Simulation summary

S on Ge's site next to interstitial H in diamond-cubic Ge (Fd-3m) (at the measured lattice, charge +1, C3v symmetry, local vibrational mode: the 2nd highest of 3, a bend or wag of H across its bond to Ge, 2-fold degenerate) was studied in HSE06 (remark: the cell may be too small), where its harmonic vibrational frequency (64-site supercell, single k-point) equals 555 cm-1.

The band of the in-plane vibration of H bonded to three Mo (mixed with the up-and-down vibration of H bonded to three Mo; the higher in wavenumber of 2 such; one mode per cell) at the reacting site after the step N2H4 → NHNH2* + H* (N2H4 dissociates at a bond to H) on clean Mo(110) (in-plane cell area of 1.1 nm²) was studied in PBEsol (remark: such values missed their lab check in r2SCAN+rVV10; the product may have lower forms), where its harmonic vibrational frequency equals 832 cm-1.

Within r²SCAN+rVV10, the band of the bend of OH bonded to Si (mixed with the motion of the slab's own bonds; the lower in wavenumber of 2 such; one mode per cell) at the reacting site after the step O-SiMe3* + ZnEt2 → O-ZnEt* + SiMe3Et (earlier: SiMe3(NMe2) binds at O-H and loses NMe2 as HNMe2) on Q³ α-cristobalite SiO2(101) surface (4.9 SiOH nm⁻²) (in-plane cell area of 1.6 nm²) (remark: such values missed their lab check in r2SCAN+rVV10; the product may have lower forms; less sure, as it couples to atoms that were held) is found to have a harmonic vibrational frequency of 848 cm-1.

The band of the bend of NH bonded to two B and Si (the higher in wavenumber of 2 such; one mode per cell) at the reacting site after the step N-H* + B2H6 → N-B2H5* + H2 on (0001) face of beta-Si3N4 carrying 6.0 NH2 sites and 6.0 NH sites per nm² (in-plane cell area of 1.5 nm²) was studied in r²SCAN+rVV10 (remark: such values missed their lab check in r2SCAN+rVV10; the product may have lower forms), where its harmonic vibrational frequency equals 1366 cm-1.

The band of the antisymmetric C-H stretch of CH3 bonded to two Ru (one mode per cell) at the reacting site after the step AlMe3 → AlMe2* + Me* on clean Ru(0001) (in-plane cell area of 1.0 nm²) was studied in rev-vdW-DF2 (remark: such values missed their lab check in r2SCAN+rVV10; the product may have lower forms), where its harmonic vibrational frequency equals 2958 cm-1.

Within PBEsol, the band of the O-H stretch of hydrogen-bonded OH bonded to two Al (2 modes per cell) at the reacting site before the step O-H* + Ru(EtCp)2 → O-Ru(EtCp)* + EtCpH on (0001)-oriented α-Al2O3 with a hydroxylated surface (15.3 bridging OH sites/nm²) (in-plane cell area of 1.4 nm²) (remark: such values missed their lab check in r2SCAN+rVV10) is found to have an intensity-weighted average harmonic wavenumber of 3402 cm-1.

The band of the antisymmetric N-H stretch of hydrogen-bonded NH2 bonded to Ga (one mode per cell) at the reacting site after the step N-H* + SiMe3(NMe2) → N-SiMe3* + HNMe2 on GaN(10-10) fully covered with Ga–NH2 and N–H groups (one adsorbate per top-layer Ga or N) (in-plane cell area of 1.0 nm²) was studied in rev-vdW-DF2 (remark: the product may have lower forms), where its harmonic vibrational frequency equals 3444 cm-1.

Within PBEsol, the band of the bend of CH bonded to two C and Ru (mixed with the C-C stretch of CH bonded to two C and Ru; wag of CH2 bonded to two C; the highest in wavenumber of 5 such; one mode per cell) at the reacting site after the step Si-H* + Ru(EtCp)(dmpd) → Si-Ru(EtCp)* + Hdmpd (dmpd = 2,4-dimethylpentadienyl) on Si(100)-(2×1), with one H on each dimer atom (1.2 nm² cell) (remark: the product may have lower forms) is found to have a harmonic vibrational frequency of 1289 cm-1.

The band of the symmetric Co-F stretch of F bonded to three Co (one mode per cell) at the reacting site after the step MoF6 → MoF5* + F* on bare Co(0001) (0.8 nm² cell) was studied in r²SCAN+rVV10 (remark: such values missed their lab check in r2SCAN+rVV10; the product may have lower forms), where its harmonic vibrational frequency equals 439 cm-1.

Within r²SCAN+rVV10, a gain peak (mostly the rock of CH3 bonded to N; the 3rd highest in wavenumber of 3 such) in the infrared difference spectrum (after less before, reacting groups only, field normal to the surface, 20 cm-1 line width) of the step Si-H* + Hf(NMe2)4 → Si-Hf(NMe2)3* + HNMe2 on hydrogen-terminated Si-face 4H-SiC(0001) surface (one H on each surface Si) (in-plane cell area of 1.0 nm²) (remark: the product may have lower forms) is found to have a harmonic vibrational frequency of 1071 cm-1.

Within PBEsol, the band of the bend of OH bonded to two Hf (the 3rd highest in wavenumber of 4 such; one mode per cell) at the reacting site after the step O-H* + SiCl4 → O-SiCl3* + HCl on OH-covered monoclinic HfO2(-111) (2.3 terminal OH nm⁻², 2.3 bridging OH nm⁻²) (in-plane cell area of 1.3 nm²) (remark: such values missed their lab check in r2SCAN+rVV10; the product may have lower forms; less sure, as it couples to atoms that were held) is found to have a harmonic vibrational frequency of 939 cm-1.

N on O's site next to Sr on Hf's site in HfZrO4 (Pc) (polar orthorhombic phase, Hf and Zr in alternate (001) planes, charge +2, at a 3-fold site of O, C1 symmetry, local vibrational mode: the 2nd highest of 2, an asymmetric O-N-O stretch) was studied in RPBE at r²SCAN's lattice (remark: its lab check passed, but had no case like this), where its harmonic frequency equals 970 cm-1.

Within PBEsol at r²SCAN's lattice, a pair made of tin replacing indium and hydrogen at an interstitial site in CuAu-I ordered In0.5Ga0.5As (In and Ga in alternate (001) planes (the real alloy is mostly random), charge 0, Cs symmetry, local vibrational mode: the highest of 3, mainly a stretch of Sn-H) is found to have a harmonic vibrational frequency (64-site supercell, single k-point) of 1374 cm-1.

A pair made of a vacant sulfur site and hydrogen at an interstitial site in 2H-MoS2 (No. 194) (2H polytype, at the measured lattice, charge +1, C3v symmetry, local vibrational mode: the 2nd highest of 2, 2-fold degenerate) was studied in HSE06, where its harmonic frequency equals 794 cm-1.

Within PBEsol, the band of the O-H stretch of OH bonded to Ga (one mode per cell) at the reacting site before the step O-H* + WF6 → O-WF5* + HF on amorphous InGaZnO4 surface carrying 6.9 × 10¹⁴ OH/cm² (in-plane cell area of 1.2 nm²) (remark: such values missed their lab check in r2SCAN+rVV10; one small patch, and a learned potential made the glass) is found to have a harmonic vibrational frequency of 3717 cm-1.

The band of the antisymmetric N-H stretch of NH2 bonded to N and Rh (one mode per cell) at the reacting site after the step N2H4 → NHNH2* + H* (N2H4 dissociates at a bond to H) on clean Rh(111) (in-plane cell area of 1.0 nm²) was studied in rev-vdW-DF2 (remark: such values missed their lab check in r2SCAN+rVV10; the product may have lower forms), where its harmonic vibrational frequency equals 3346 cm-1.

Within PBEsol, the band of the umbrella of CH3 bonded to N (mixed with the antisymmetric deformation of CH3 bonded to N; 2 modes per cell) at the reacting site after the step SiMe3(NMe2) → SiMe3* + NMe2* on W(110) with a (2×1) half-layer of O in threefold hollows (in-plane cell area of 1.1 nm²) (remark: such values missed their lab check in r2SCAN+rVV10; the product may have lower forms) is found to have an intensity-weighted average harmonic wavenumber of 1325 cm-1.

A pair made of a native oxygen interstitial and a native oxygen interstitial in cubic Y2O3 (No. 206) (charge -2, C1 symmetry, local vibrational mode: the 3rd highest of 4) was studied in r²SCAN (remark: its lab check passed, but had no case like this; may lie within the host's longitudinal optical band), where its harmonic frequency equals 642 cm-1, its harmonic wavenumber ν̃ of the doubly ¹⁸O-labelled defect (both ¹⁶O replaced) equals 637 cm-1 and its harmonic vibrational frequency with one ¹⁶O atom 2.65 Å from the defect's O replaced by ¹⁸O equals 638 cm-1.

Within r²SCAN, a pair made of beryllium replacing aluminum and oxygen replacing arsenic in zinc-blende AlAs (charge 0, C3v symmetry, local vibrational mode: the 5th highest of 7, in a phonon gap) (remark: its lab check passed, but had no case like this) is found to have a harmonic frequency of 297 cm-1.